| crystal | space group | system | method | remark | result |
|---|---|---|---|---|---|
| TiSeCl | P21/m | (102) surface | r2SCAN+rVV10 | - | work function Φ 5.07 eV |
| Ba4PdSn11O16 | Pm | - | r2SCAN | - | crystal density 5.94 g/cm3; formation energy with respect to competing phases 184 meV atom⁻¹; atomisation energy per atom 4.66 eV atom⁻¹ |
| alpha-ThSi2-type lanthanum disilicide | - | - | r2SCAN | - | minimum anti-site pair energy 5.46 eV |
| Mn3Pd5Sn2 | R-3m | (10-11) surface plane | r2SCAN | - | surface energy 1.33 J/m^2 |
| Ti4TaAl3 | P4/mmm | - | r2SCAN, from the elastic constants | - | compressional wave speed in the polycrystal 5.88 km/s; S-wave velocity VS of the polycrystalline aggregate 2.99 km/s; θD from the elastic constants Cij 400 K |
| Bi2S2ICl | Pmm2 | - | r2SCAN+D4 | - | formation energy per atom -0.61 eV atom⁻¹ |
| InGa12Al3N16 | I-43m | - | r2SCAN | - | modulus of rigidity 110 GPa; tensile modulus 278 GPa |
| BeGeAsP | Cc | Pd on Ge's site | r2SCAN, against HSE06's band edges | - | EC − ED 1.05 eV; acceptor level above the VBM 0.73 eV; deepest defect transition level, from the nearer of the VBM and CBM 0.66 eV |
| K3Au5In | Imma | (101) surface | the study of adsorption in HSE06 (starting from r2SCAN's structures) | - | E_ads(H) from HSE06 -0.54 eV |
| TiSnO4 | P-42_1m | - | r2SCAN | - | formation energy per atom -2.56 eV atom⁻¹ |
| Co47Ga16Bi | Fmm2 | - | r2SCAN | - | volume per atom 11.7 Å3/atom |
| NaTbSe2 | R-3m | - | HSE06 | 4f levels left out | theoretical energy band gap 2.63 eV |
| GdCo2Ga | Pmma | - | r2SCAN | - | crystal density 8.63 g/cm3; formation energy with respect to competing phases 35 meV atom⁻¹; atomisation energy per atom 4.40 eV atom⁻¹; density of states at the Fermi level 0.71 per eV per atom |
| Cd5TeSe4 | I-4 | - | an optimally tuned hybrid (PBE-based, with a spin-orbit correction) | - | offset of the lowest direct gap above the band gap, calculated with the optimally tuned hybrid 0.00 eV |
| LiBa16Cu31O32 | C2/m | (40-1) surface plane | r2SCAN | - | surface energy 0.75 J/m^2 |
| TaNi6Ga | P4/mmm | (111) surface plane, non-spin-polarized | r2SCAN | - | surface energy 2.57 J/m^2 |
| MnCoGa | P-3m1 | - | r2SCAN | - | theoretical energy band gap 0.00 eV |
| Zr7NbO16 | P1 | - | r2SCAN | the magnetic order is undecided | magnetic moment per atom 0.04 μ_B/atom |
| indium niobate | P2/c | - | HSEsol | - | magnetic moment per atom 0.00 μ_B/atom |
| Mg4TeSe3 | Pmn2_1 | (110) surface plane | r2SCAN+rVV10 | - | surface energy 0.55 J/m^2 |
| PbW2O8 | P2/c | - | HSE06 | - | formation energy per atom -1.68 eV atom⁻¹ |
| LuMn6Al6 | Imm2 | - | r2SCAN | - | bulk modulus B0 91 GPa |
| SmBiO4 | C2/c | (021) surface | r2SCAN+rVV10 | 4f levels left out | electron affinity (semilocal DFT) 5.27 eV; semilocal ionisation potential IP = E_vac − EV 6.50 eV |
| Ni2Ir | Immm | (013) surface plane | r2SCAN | - | surface energy 2.17 J/m^2 |